DFT results

[optB86b-vdW] AbbA–BccB–CbbC–BaaB-stacked 4L GaS, registry given bottom first, anions in caps (remark: not checked against measurements; this method probably binds layers somewhat too strongly): interlayer binding energy (per interface) = 19.22 meV/Å²
[optB86b-vdW] 5-layer stack of WSe2 in AbA CaC AbA BaB AbA stacking, registry given bottom first, anions in caps (remark: not checked against measurements; sensitive to the choice of valence shells): interlayer binding energy (per interface) = 25.13 meV/Å²